Q: What does LDA (VWN) give for Al3PdCo2 [P-3m1] (remark: doubtful: it includes the strain energy of another functional's geometry)?
A: The energy of mixing from PdAl and CoAl in the Pm-3m structure is 78.75 meV/atom.